Simulation summary

crystal  symmetry  case  functional  remark  result
SrMg4O5  C2/m  +4.5% biaxial strain in the (001) plane  rigid-ion Morse (force field)  -  energy relative to the unstrained structure 24.07 meV per atom; average in-plane stress (σxx + σyy)/2 (tensile > 0) 7.046 GPa
MnFeNi6  P4/mmm, tetragonal  +3.6% shear deformation between [110] and [001]  MEAM (force field)  -  energy relative to the unstrained structure 4.596 meV per atom; shear stress σs 3.634 GPa
InGa2TeSe2  P3m1, trigonal  (0001) plane strained biaxially by -2%  r2SCAN+D3(BJ)  -  energy relative to the unstrained structure 7.594 meV per atom; average in-plane stress (σxx + σyy)/2 (tensile > 0) -2.153 GPa
Sn5S7  P-3m1, trigonal  (0001) plane strained biaxially by -0.8%  r2SCAN+rVV10  doubtful  energy relative to the unstrained structure 0.968 meV per atom